We ran r2SCAN+D3(BJ)-ATM on a carbon substitutional on gallium (5-fold site) in Ga2GeO5 in No. 58 (1-in-8 replacement) and found that its substitution energy is 6.44 eV. When an aluminum substitutional on tin in copper zinc tin sulphide (Cu2ZnSnS4) in No. 112 (1-in-4 replacement) is calculated with PBEsol, the substitution energy is -1.55 eV. We ran PET-OMat-S (machine-learned potential) on a magnesium substitutional on copper in Cu2CdSnTe4 in No. 121 (1-in-8 replacement) and found that its substitution energy is -1.09 eV. We ran PBEsol on a tungsten substitutional on scandium in Sc6Si2C in No. 225 (1-in-24 replacement) and found that its substitution energy is 1.55 eV. We ran r2SCAN on a gallium substitutional on cobalt in cobalt monotelluride (CoTe) in No. 129 (1-in-16 replacement) (remark: doubtful: it includes the strain energy of another functional's geometry) and found that its substitution energy is 0.06 eV. We ran PBEsol on a sulfur substitutional on selenium (site 3 of 4) in RbSb2Se4 in No. 2 (1-in-24 replacement) and found that its substitution energy is -0.13 eV. We ran r2SCAN+rVV10 on a rhenium substitutional on zirconium in rock-salt zirconium(III) nitride (1-in-16 replacement) and found that its substitution energy is 5.28 eV. We ran mBEEF on an antimony substitutional on cobalt in Co2HfSi2 in No. 139 (1-in-10 replacement) (remark: doubtful: it includes the strain energy of another functional's geometry) and found that its substitution energy is 4.62 eV. When Ga substituting for Co in Ru3CoAl4 in P4/mmm (1 in 4) is calculated with rVV10 (remark: doubtful: it includes the strain energy of another functional's geometry), the substitution energy is 0.87 eV. We ran r2SCAN+SOC on a tungsten substitutional on yttrium (17-fold site) in YSi3 in No. 139 (1-in-8 replacement) and found that its substitution energy is 4.10 eV. When Ir substituting for Ge in MnCoGe in P63/mmc (1 in 12) is calculated with HSE06 (remark: doubtful: it includes the strain energy of another functional's geometry), the substitution energy is 2.65 eV. We ran PET-OMAD-S (machine-learned potential) on Ti substituting for Zr in HfZrAsP in P63mc (1 in 8) and found that its substitution energy is 0.61 eV. We ran r2SCAN+rVV10+SOC on a scandium substitutional on titanium in titanium monosulphide (TiS) in No. 187 (1-in-18 replacement) (remark: doubtful: it includes the strain energy of another functional's geometry) and found that its substitution energy is -0.33 eV. When Te substituting for Br in NaIBr2 in P63/mmc (1 in 16) is calculated with PBEsol, the substitution energy is 1.87 eV. We ran BEEF-vdW on a tantalum substitutional on niobium in C14 Laves phase NbCo2 (1-in-12 replacement) (remark: doubtful: it includes the strain energy of another functional's geometry) and found that its substitution energy is -0.16 eV. When a lead substitutional on bismuth in K2ScBiTe4 in No. 10 (1-in-4 replacement) is calculated with PET-OMat-S (machine-learned potential), the substitution energy is 0.03 eV. When a sulfur substitutional on oxygen (site 4 of 6) in RbMnO2 in No. 2 (1-in-12 replacement) is calculated with HSE06 (remark: not the ground state), the substitution energy is 1.96 eV. We ran AM05 on Zn substituting for Ni in PdNi2S4 in I41/amd (1 in 8) (remark: doubtful: it includes the strain energy of another functional's geometry) and found that its substitution energy is 0.75 eV. When a nickel substitutional on zinc in Cu3Zn in No. 194 (1-in-6 replacement) is calculated with r2SCAN, the substitution energy is 0.48 eV. We ran MACE-MPA-0 (machine-learned potential) on P substituting for O in Li5AuO4 in C2/m (1 in 16) and found that its substitution energy is 5.12 eV. We ran PBEsol on a silicon substitutional on oxygen (next to 4 Gd) in pyrochlore gadolinium stannate (1-in-28 replacement) and found that its substitution energy is 12.49 eV. We ran r2SCAN+SOC on a niobium substitutional on scandium in discandium carbide (Sc2C) in No. 164 (1-in-18 replacement) (remark: doubtful: it includes the strain energy of another functional's geometry) and found that its substitution energy is 0.38 eV. When a silicon substitutional on germanium in antiperovskite Ca3GeN (1-in-8 replacement) is calculated with SevenNet-0 (machine-learned potential), the substitution energy is 0.34 eV. When Mg substituting for V in A15 V3Ir in Pm-3n (1 in 24) is calculated with r2SCAN+SOC, the substitution energy is 1.57 eV. We ran r2SCAN+SOC on a hafnium substitutional on titanium (13-fold site) in Ti4MnCu in No. 123 (1-in-16 replacement) and found that its substitution energy is 0.33 eV. When a tungsten substitutional on molybdenum (next to 2 Mo and 6 Ta) in Ta5Mo3 in No. 25 (1-in-12 replacement) is calculated with optB88-vdW (remark: doubtful: it includes the strain energy of another functional's geometry), the substitution energy is 0.18 eV. We ran rSCAN on an antimony substitutional on silicon in InSiS3 in No. 162 (1-in-6 replacement) (remark: doubtful: it includes the strain energy of another functional's geometry) and found that its substitution energy is 2.31 eV. We ran r2SCAN+D3(BJ) on Se substituting for As in chalcopyrite CdSiAs2 in I-42d (1 in 16) and found that its substitution energy is 0.60 eV. When an arsenic substitutional on nitrogen in Lu2C3N6 in No. 155 (1-in-18 replacement) is calculated with PBEsol, the substitution energy is 2.71 eV. We ran HSE06+D3(BJ) on an indium substitutional on silicon in silicon(IV) sulfide (SiS2) in No. 14 (1-in-12 replacement) (remark: doubtful: it includes the strain energy of another functional's geometry) and found that its substitution energy is 2.47 eV. We ran r2SCAN+D3(BJ)-ATM on an antimony substitutional on tellurium (site 1 of 4) in Cd6HgSe3Te4 in No. 44 (1-in-8 replacement) (remark: doubtful: it includes the strain energy of another functional's geometry) and found that its substitution energy is 1.79 eV. When La substituting for Gd in GdH2O2Cl in P21/m (1 in 4) is calculated with PET-OMat-S (machine-learned potential), the substitution energy is -0.22 eV.